We ran ωB97M-V/SMD//B3LYP-D4 on the first TS of aqueous Sn-O scission in Sn(OH)-OSnOH (SnO cluster model) by H2O2, its O-O bond preserved (3 further explicit waters, etchant at 1 mol/L, a path on which the metal first binds the new group; at this point: Sn-O forms, Sn-O breaks and H transfer) and found that its Wiberg index of the scissile Sn–O bond to the leaving group is 0.45, its IAO partial charge of the central Sn is 1.09 e, its IAO partial charge of the leaving oxygen atom is -0.86 e and its Wiberg index for the partially formed Sn-O bond is 0.26.